DFT results

Formula	Space group	Case	Theory	Remark	Result	experiment
monoclinic PtNiGeSi	P21/m	-	PW91	doubtful: it includes the strain energy of another functional's geometry	formation energy per atom -0.5 eV per atom	-
ferroelectric LiNbO3	R3c	(11-20) surface, 5.2 Å film	DFT (PBE)	-	electron affinity (EA) 2.8 eV	LiNbO3 (R3c): electron affinity = 1.5 eV
WTe2	-	point defect Br_{Te} (site 1 of 2) in a sheet, with 12.5% bromine	DFT (PBE)	doubtful	E_vac − E_F 4.4 eV	-
alpha-GeSe	-	sheet, layer count 2	rev-vdW-DF2	-	mean nearest-neighbour distance 2.552 Å; separation of the outermost nuclei along the surface normal 8.120 Å; mean layer spacing 5.543 Å	-
monoclinic AlCu	C2/m	(100) slab, 11.3 Å thin film	r2SCAN meta-GGA	-	mean nearest-neighbour distance 2.550 Å; height difference between the highest and lowest nuclei in the film 9.777 Å; shortest interatomic distance 2.471 Å	-
monoclinic Ni2P2As3F3	Cm	sheet, layer count 2	DFT-LDA	-	theoretical band-gap energy 0.0 eV	-
hexagonal Re7B3	P63mc	-	r2SCAN meta-GGA	-	electronic density of states near the Fermi level (within about 0.4 eV) 0.488 states/eV per atom	-
orthorhombic ScCoSn	Fmmm	(110) slab, 9.1 Å thin film	DFT (PBEsol)	-	E_vac − E_F 3.6 eV	-
K2PtH4	I4/mmm	(100) surface, 5.7 Å film	HSE06@PBE	-	electron affinity (EA) 1.5 eV	-
monoclinic Ga3V3N8	Pm	point defect Vac_{V}⁰ (site 1 of 3), 28-atom supercell	DFT (PBEsol)	-	total spin moment m_s of the cell 0.929 μB; highest spin moment of any atom 0.231 μB	-
trigonal AuAg2	P-3m1	(0001) slab, 21.7 Å thin film	DFT (PBE)	-	surface energy γ 0.8 J/m²	-
hcp Fe	-	(11-20) slab, 4.9 Å thin film	PW91	doubtful	electronic density of states near the Fermi level (within about 0.2 eV) 2.164 states/eV per atom	-
Pt2Ga3	-	(0001) film, about 10 Å thick	DFT (PBE)	-	E_vac − E_F 4.1 eV	-
ferroelectric LiTaO3	R3c	neutral Ta-on-Li antisite, 40-atom cell, from the pure elements	DFT-LDA	doubtful: it includes the strain energy of another functional's geometry	defect formation energy 3.5 eV	-
Ni4GeSi	-	(010) film, ca. 10 Å thick, in the ordered crystal's own setting, outermost Ge sites occupied by Pt	r2SCAN meta-GGA	-	E_vac − E_F 4.9 eV	-
tetragonal In2GaAlSb4	P-4m2	point defect Sn_{Sb} (next to 2 Al and 2 In), with 25% tin	DFT (PBE)	-	theoretical highest occupied to lowest unoccupied eigenvalue gap 0.000 eV	-
In	Im-3m	(111) surface, 4.3 Å film	DFT (PBEsol)	-	surface energy γ 0.6 J/m²	In (phase not stated): mean surface energy = 0.674 J/m² (high temperature, printed temperature unit doubtful)
Pt2SSe3	Pm	-	DFT-LDA	-	electronic density of states near the Fermi level (within about 0.4 eV) 0.239 states/eV per atom	-
4H-ZnS	-	point defect Cd_{Zn} (site 1 of 2), 1-in-16 replacement	DFT (PBEsol)	-	a-axis lattice constant 3.807 Å; unit-cell edge length c 12.46 Å; average nearest-neighbor distance at the 4-coordinate dopant site 2.473 Å; volume change per atom 1.513 %	-
cristobalite-like BPO4	-	point defect V_{O}⁰, 30-atom supercell	HSE06@PBE	-	theoretical widest band gap in the vicinity of the Fermi level 8.208 eV; theoretical highest occupied to lowest unoccupied eigenvalue gap 8.208 eV	-
orthorhombic YScAl2O6	Imm2	-	r2SCAN meta-GGA	doubtful: the cell and its end members may not have kept one structure	mixing energy relative to YAlO3 and ScAlO3 in the Imma structure 9.873 meV atom⁻¹	-
tetragonal HfZrO4	P-4m2	point defect V_{Zr}⁰, 24-atom supercell	PBE0@PBE	-	theoretical widest band gap in the vicinity of the Fermi level 3.444 eV; theoretical highest occupied to lowest unoccupied eigenvalue gap 2.266 eV; total spin moment m_s of the cell 4 μB; highest spin moment of any atom 0.416 μB	-
hexagonal GaS	-	sheet, layer count 4	DFT-LDA	-	electron affinity (EA) 4.3 eV	-
monoclinic Pt2GeCO2	Pc	(010) slab, 5.4 Å thin film	DFT (PBE)	doubtful: it includes the strain energy of another functional's geometry	surface energy γ 0.3 J/m²	-